the reaction of H₂PO₄⁻ with Si(OH)₂-O in the Si(OH)₂O(SiH₂O)₄ ring (cluster model of SiO₂) in aqueous solution, breaking the Si-O bond (1 M etchant, 3 more waters treated explicitly, associative channel) was studied in ωB97M-V/SMD//B3LYP-D4 (remark: this method missed its lab check), where its Gibbs free energy of activation ΔG‡ at 25 °C for the greatest climb from the reactants or any previously reached minimum equals 49.8 kJ/mol, its base-10 logarithm of the per-bond Eyring rate in s⁻¹ at 25 °C and an etchant concentration of 1 mol L⁻¹ equals 4.1 and its Eyring log(k_2/M⁻¹ s⁻¹) per bond at 25 °C and infinite dilution equals 4.1. A Zn–C defect pair (Zn_{Al}–C_{Al}) in α-Al₂O₃ (charge +2, spin 1, about C1 symmetry, nucleus: O with 4 Al at 1.86 to 2.03 Å, 2.54 Å from the atom with the most spin) was studied in DD-PBE0 on HSE06 geometries, where its ¹⁷O isotropic hyperfine coupling constant equals -6.52 MHz, its anisotropic ¹⁷O hyperfine coupling constant b (A∥ = a + 2b) equals -6.36 MHz, its ¹⁷O NQCC equals 1.28 MHz and its integrated spin magnetization in the atom's Voronoi volume equals 0.068 electrons. Within HSE06 on r2SCAN geometries, a Ga atom (bonded to 4 O; to 5 O without the defect; 2.27 Å from the defect) at an O vacancy holding one H (charge +1; as H on metal; the missing O was bonded to 3 Ga; nearest metals Ga at 1.9 Å, Ga at 2.0 Å, Ga at 2.3 Å, Ga at 3.4 Å and Ga at 3.4 Å) in a-GaZnO (Ga:Zn = 5:1) (remark: such values missed their lab check; a learned potential made the glass; the sign means little, as η is near 1) is found to have a ⁷¹Ga quadrupole coupling constant (C_Q) of -14.4 MHz. Within HSE06 + one-dimensional multiphonon theory, Bi on Al's site in rhombohedral LaAlO3 (R-3c) (net spin 0 μB at charge +2 and 1 μB at charge +1) (remark: one charge is never the lowest (negative U); such values missed their lab check badly, and real capture can be far faster) is found to have a direct non-radiative multiphonon capture cross-section for holes at room temperature, defect initially in charge state +1 of 1.7e-22 cm², a direct non-radiative multiphonon capture cross-section for holes at 150 K, defect initially in charge state +1 of 2.1e-23 cm², a direct non-radiative multiphonon capture cross-section for holes at 450 K, defect initially in charge state +1 of 1.4e-21 cm², a nonradiative hole capture coefficient at room temperature, direct multiphonon emission, for a centre initially in charge state +1 of 1.3e-15 cm³/s and an activation energy of the hole capture cross section near 300 K for charge state +1 of 0.11 eV. Within rev-vdW-DF2//r2SCAN+rVV10, the reaction O(g) → O(surface) on (0001̄) face of 4H-SiC with one H on each top C atom, after adsorbing 1.0 O atoms per nm² (A = 0.98 nm² per surface cell) (remark: r2SCAN+rVV10 missed its lab check on metals; a rebuilt layer, which a real surface needn't reach; on the hexagonally stacked one of this polytype's two terraces) is found to have an average reaction energy from zero to this coverage of -4.97 eV. Within RPBE on r2SCAN geometries, Ir diffusing by the vacancy mechanism in tantalum silicide (TaSi₂) (P6₂22) (substitutional on the Si site, paired with V_Si) (remark: not checked against measurements; activation energies built on it missed their lab check) is found to have a migration energy along [001] of 0.94 eV, an upper-bound activation energy for migration in three dimensions of 1.13 eV and a peak energy of the highest impurity–vacancy exchange step, measured from the most strongly bound impurity–vacancy pair of 0.94 eV. Within ωB97X-D3(BJ), the transition state for the oxidative addition reaction RhCl₃ + CH₄ → RhH(CH₃)Cl₃ in the gas phase (on the S = 1 surface) is found to have a distance between the C and H atoms of the bond being broken of 2.37 Å, a bond order (Mayer) of the C–H bond undergoing cleavage of 0.02, a Rh-C distance (forming bond) of 2.02 Å, a Mayer bond order of the forming Rh-C bond of 1.01, a Rh-H distance (forming bond) of 1.53 Å and a Mayer bond order of the forming Rh-H bond of 0.82. The band of the Mo-Cl stretch of Cl bonded to Mo (one mode per cell) at the reacting site before the step MoO2Cl* → MoO2* + Cl* (earlier: MoO2Cl2 dissociates at its bond to Cl) on bare W(110) (1.1 nm² cell) was studied in rev-vdW-DF2 (remark: other bonds also changed, which the equation doesn't show), where its mean bond length ⟨r⟩ of the stretching bonds equals 2.295 Å. Within r2SCAN, an O atom (neighbours Zn at 1.95 Å (which has 4 O), Zn at 1.99 Å (4 O), Zn at 2.05 Å (4 O), Ga at 2.14 Å (4 O); 2.55 Å from the defect) at an O vacancy holding one H (charge +1; as H on metal; the missing O was bonded to 2 In, 1 Ga and 1 Zn; nearest metals Ga at 1.7 Å, In at 2.2 Å, In at 2.5 Å, Zn at 2.5 Å and Ga at 3.2 Å) in a-In–Ga–Zn–O with cation ratio In:Ga:Zn = 2:1:3 (remark: such values missed their lab check; a learned potential made the glass; the sign means little, as η is near 1) is found to have a NQCC C_Q for ¹⁷O of 1.42 MHz and a η (EFG) of 0.93. Within LAK on r2SCAN geometries, an O atom (bonded to 1 In and 3 Ga; 2.51 Å from the defect) at an O vacancy holding two H (charge 0; as two H on metals; the missing O was bonded to 2 In and 2 Ga; nearest metals Ga at 2.2 Å, Ga at 2.2 Å, In at 2.3 Å, In at 2.8 Å and In at 3.4 Å) in a-InGaO (In:Ga = 1:1) (remark: such values missed their lab check; a learned potential made the glass) is found to have a NQCC C_Q for ¹⁷O of 2.21 MHz. the reaction [TaO(OH)₄(H₂O)]⁻ + C₆H₆O ⇌ [Ta(C₆H₅O)(OH)₅]⁻ + H₂O in aqueous solution (ligand, in any protonation state: phenolate) was studied in r2SCAN-D4/SMD//B3LYP-D4 with 12 explicit outer waters (remark: not checked against measurements, and ωB97M-V/SMD's mean absolute error on binding constants is 2.5 log units), where its log K at 25 °C equals 3.5. The reaction O-InMe(dmp)* + H2O → O-In(OH)(dmp)* + CH4 (co-reactant's ligand exchange; following O-H* + InMe2(dmp) → O-InMe(dmp)* + CH4; the grafted In is bonded to one O of the surface; dmp = 3-dimethylaminopropyl) on α-cristobalite SiO₂(101) surface with 4.9 single silanol groups/nm² (lateral cell size 1.63 nm²) was studied in transition-state theory on rev-vdW-DF2//r2SCAN+rVV10 (remark: r2SCAN+rVV10 missed its lab check on barriers), where its log10 reaction rate (s⁻¹ per free site, from the gas, 1 Torr, 100 °C) equals -5.9, its log10 reaction rate (s⁻¹ per free site, from the gas, 1 Torr, 200 °C) equals -4.5, its log10 reaction rate (s⁻¹ per free site, from the gas, 1 Torr, 300 °C) equals -3.5, its log10 reaction rate (s⁻¹ per free site, from the gas, 1 Torr, 400 °C) equals -2.8, its common logarithm of the rate coefficient in s⁻¹ for reaction from the adsorbed state at T = 100 °C equals -2.7 and its common logarithm of the rate coefficient in s⁻¹ for reaction from the adsorbed state at T = 200 °C equals 0.5. A C atom (bonded to 3 H and Al; one of 2 alike) of intact adsorbed AlMe2(OiPr) on bare, unpassivated (100) MgO (0.71 nm⁻² coverage) was studied in r2SCAN on r2SCAN+rVV10 geometries, where its ground-state Bader charge of C equals -0.63 e, its net Bader charge of the core-ionized carbon atom, core-hole charge included equals -1.36 e and its increase in the adsorbate's Bader electron population with the core hole (an overestimate of the charge transfer) equals 0.10. the reaction Ir(EtCp)(cod)* → Ir(cod)* + (EtCp)* on Ir(111) precovered with 3.7 CO per nm² (1.61 nm² cell, cod: 1,5-cyclooctadiene) was studied in r2SCAN+rVV10//rev-vdW-DF2 (remark: the same calculation in rev-vdW-DF2 missed its lab check on clean surfaces' barriers; the barrier may be too high, as the path starts above the reactants' lowest state; any barrier to entering the layer is left out; DFT didn't follow the whole path), where its transition-state energy relative to the gas-phase reactant equals -0.58 eV. the reactant complex of the gas-phase protolysis Ti(N(CH3)2)4 + CH3CH(CH3)OH → Ti(CH3CH(CH3)O)(N(CH3)2)3 + HN(CH3)2 (singlet) was studied in PBE0-D3(BJ)//ωB97X-D3(BJ) (remark: not checked against measurements), where its relative enthalpy ΔH at 298 K (isolated reactants taken as zero) equals -29.3 kJ/mol. Within HSE06 ΔSCF on r2SCAN+rVV10 geometries, an O atom (bonded to C and Hf; accepting an H bond from N; one of 4 alike) of intact adsorbed Hf(OMe)4 on a-Si₂N₂O whose surface holds 1.7 NH₂, 3.4 OH and 3.4 NH per nm² (0.85 nm⁻² coverage) (remark: its lab check passed, but had no case like this; one small patch, and a learned potential made the glass; the surface is metastable, as it has a lower form) is found to have an O 1s binding energy (referenced to the vacuum level of the adsorbate-free surface, calibrated to one measured line) of 536.23 eV and an O 1s CLS relative to the substrate component of -0.09 eV. Within r2SCAN on r2SCAN+rVV10 geometries, a Cl atom (bonded to Hf, and to 3 Ta of the surface; one of 2 alike) of intact adsorbed HfCl4 on clean Ta(110) (0.81 nm⁻² coverage) (remark: partly dissociated, with a bond stretched by over 18%) is found to have a ground-state Bader charge of Cl of -0.77 e, a net Bader charge of the core-ionized chlorine atom, core-hole charge included of -0.21 e and an increase in the adsorbate's Bader electron population with the core hole (an overestimate of the charge transfer) of 0.55. Within HSE06, interstitial hydrogen near the interface of amorphous SiO₂ on (2̄01) β-Ga₂O₃ (0.1 Å into the β-Ga2O3 from interface 2, bonded to 1 O at charge +1, bonded to 1 Ga at charge -1) (remark: one site in one model; one charge is only metastable; the H stays a proton, with its electrons on the stack's own atoms; this method missed its lab check; includes rebonding) is found to have a vertical level above valence band of β-Ga2O3 (charge 0 to +1) of 2.43 eV, a relaxation energy after the vertical transition from charge 0 to +1 of 2.97 eV and a mass-weighted structural difference between the equilibrium geometries in charge states +1 and 0 of 6.1 amu^½ Å. Within HSE06 ΔSCF on r2SCAN+rVV10 geometries, a surface Al atom (bonded to F and 3 N; 1.7 Å below the adsorbate-free surface's top heavy atom; one of 2 alike) beside reacted InMe3 (split into C2H6In (on Al and F) and CH3 (on Al)) on partially F-terminated AlN(0001) (three F to every four top Al atoms) (1.00 nm⁻² coverage) (remark: its lab check passed, but had no case like this; the slab has an unscreened polarization field; the slab's own field lowers the top's lines by roughly 0.55 eV against the substrate's; other products may be lower) is found to have an Al 2p3/2 CLS relative to the substrate component of -0.51 eV. An Y–N defect pair (Y_{Hf}–N_{O}) in monoclinic HfO₂ (charge +3, spin 1/2, on the O site with 3 Hf at a mean 2.08 Å, about C1 symmetry, nucleus: Y with 6 O at 2.11 to 2.30 Å and 1 N at 2.95 Å, part of the defect, 2.95 Å from the atom with the most spin) was studied in r2SCAN on HSE06 geometries, where its integrated spin magnetization in the atom's Voronoi volume equals -0.001 electrons. Within r2SCAN, interstitial H in tetragonal SrTiO3 (I4/mcm) (charge +1, C1 but nearly C2v symmetry, atom: the defect's H, with 1 O, 2 Ti and 2 Sr as neighbours) (remark: the perfect host has unstable modes in r2SCAN) is found to have a H···O distance to the nearest acceptor that the O–H bond points toward of 2.03 Å, a R(O···O) to the nearest acceptor faced by the O–H group of 2.69 Å and an O-H···O angle to the nearest acceptor that the O-H bond points toward of 124 deg. the aqueous cleavage of the In-P bond of InCl2(H2O)-PH2 (a cluster model of InP) by water (3 further explicit waters, in pure water, hydrolysis) was studied in ωB97M-V/C-PCM//B3LYP-D4 (remark: this method missed its lab check; includes the metal's uptake of water; the metal may hold too few waters), where its Gibbs free energy of the product complex relative to the separated reactants at 25 °C equals 13.8 kJ/mol. adsorbed CHCHC on Rh(100) was studied in r2SCAN+rVV10//rev-vdW-DF2 (remark: the same calculation in rev-vdW-DF2 missed its lab check), where its formation energy relative to CH₄(g) and H₂(g) equals 3.17 eV. Within PBE0-D3(BJ)/SMD//B3LYP-D4, the aqueous cleavage of the Si-As bond of SiH2(OH)-AsH2 (a cluster model of arsenic-doped silicon) by water (helped by NH3) (3 extra explicit H2O, [etchant] = 1 M, associative alternative to the lowest pathway found) (remark: this method missed its lab check) is found to have a Gibbs free energy of activation ΔG‡ at 25 °C for the greatest climb from the reactants or any previously reached minimum of 53.9 kJ/mol. Within CCSD(T)//ωB97X-D3(BJ), the gas-phase dissociation Hnacnac → nacnac + H (parent molecule: N,N'-dimethyl-2,4-pentanediimine (enamine), nacnac: the neutral radical of the N,N'-dimethyl-2,4-pentanediiminato ligand) (remark: not checked against measurements) is found to have a BDE at 0 K of 3.86 eV. Within HSE06, N on O's site near the interface of amorphous Al2O3 on amorphous InGaZn4O7 (0.8 Å into the amorphous Al2O3 from interface 1, at a site bonded to 2 Al + 1 Zn) (remark: one site in one model; the glass itself may hold the carrier; this method missed its lab check) is found to have a +1/0 CTL referenced to the VBM of amorphous InGaZn₄O₇ of 0.44 eV, an E_c − E(+1/0), amorphous InGaZn₄O₇ of 2.04 eV, a +1/0 CTL referenced to the VBM of amorphous Al₂O₃ of 0.33 eV and an E_c − E(+1/0), amorphous Al₂O₃ of 5.10 eV. Within optB86b-vdW on r2SCAN geometries, K diffusing by the vacancy mechanism in niobium nitride (NbN) (P6̄m2) (Nb-substitutional, in a pair with V_Nb, rich limits at Δμ_i = 0 or zero vacancy formation energy, whichever is reached first, without other compounds) (remark: the same calculation in r2SCAN missed its lab check; a structure wasn't relaxed in its final electronic state; diffusion in real samples may be far faster) is found to have a Nb-rich activation energy for diffusion via equilibrium vacancies of 5.99 eV and a N-rich activation energy for diffusion via equilibrium vacancies of 3.32 eV. Within r2SCAN+rVV10, a Pca2_1 Hf₀.₅Zr₀.₅O₂ (111) slab in vacuum (6 cation layers) (polar axis c, Hf and Zr in alternate planes, with 1 × (OH⁻ added on the positive face and H⁺ added on the negative face), doped with 2 Gd for Hf and 1 O vacancy per 45 Å² cell, dopants in the middle layers) (remark: not checked against measurements; the doped film is only metastable) is found to have an average bond-vector distortion on doping, cation layer 1 counted from the P⁺ face of 0.03 Å, an average bond-vector distortion on doping, cation layer 2 counted from the P⁺ face of 0.14 Å, an average bond-vector distortion on doping, cation layer 3 counted from the P⁺ face of 0.62 Å, an average bond-vector distortion on doping, cation layer 4 counted from the P⁺ face of 0.47 Å, an average bond-vector distortion on doping, cation layer 5 counted from the P⁺ face of 0.19 Å and an average bond-vector distortion on doping, cation layer 6 counted from the P⁺ face of 0.07 Å. c-CH₂CH₂CH₂CH₂CH₂ on CoSi₂(110) with mixed Co/Si termination was studied in r2SCAN+rVV10//rev-vdW-DF2 (remark: the same calculation in rev-vdW-DF2 missed its lab check on binding energies), where its free energy of adsorption with harmonic vibrational contributions at 200 °C and 10 Pa equals 0.55 eV, its free energy of adsorption with harmonic vibrational contributions at 300 °C and 10 Pa equals 0.78 eV and its free energy of adsorption with harmonic vibrational contributions at 400 °C and 10 Pa equals 1.02 eV. Within PBEsol ΔSCF on HSE06 geometries, an O atom (bonded to 1 Ga at 1.84 Å, 1 Zn at 2.04 Å and 1 In at 2.16 Å; 2.7 Å from the defect's centre; 1.7 Å into the amorphous InGaZnO4 from the interface) at an O vacancy (charge 0; 3.9 Å into the amorphous InGaZnO4 from the interface) in a stack of amorphous Al₂O₃ on an amorphous InGaZnO₄ substrate (remark: atoms' shifts narrowly missed their lab check; one small model of the interface; includes a wider rearrangement of the stack) is found to have an O 1s chemical shift relative to the same atom in the absence of the defect of 0.05 eV, an O 1s ΔBE, initial-state part (with defect minus without, same atom) of 0.32 eV and a core-hole screening contribution to the O 1s shift with respect to the same atom in the absence of the defect of -0.27 eV. An O atom (bonded to 4 In; to 3 In without the defect; 3.68 Å from the defect) at an O vacancy with one H 2.8 Å away (charge -1; as H on metal; the missing O was bonded to 3 In; the metals nearest to the vacant site are In at 1.5 Å, In at 1.9 Å, In at 2.3 Å, In at 2.8 Å and In at 3.4 Å) in a-InZnO (In:Zn = 5:1) was studied in LAK on r2SCAN geometries (remark: such values missed their lab check; a learned potential made the glass; metals trap two of the electrons, and in HSE06 such forms are almost never as stable as charge +1), where its NQCC C_Q for ¹⁷O equals 3.90 MHz. Within HSE06 ΔSCF on r2SCAN geometries, a H–Sn defect pair (Hᵢ–Sn_{Ga}) in zincblende GaAs (F4̄3m) (charge 0, atom: As with 3 Ga at 2.45 Å and 1 Sn at 2.83 Å, 2.8 Å from the defect) (remark: such values missed their lab check; one k-point can split like atoms by about 0.3 eV) is found to have an As 3d core-electron binding energy shift (ΔCEBE) relative to the pristine lattice of -0.25 eV.